Calculated properties

## Ge4Sn4SeS3Te4 (Pm)
DFT (r2SCAN) results
remark: doubtful: it includes the strain energy of another functional's geometry
energy of mixing from GeSnSTe and GeSnSeTe in the R3m structure: 1.050 meV/atom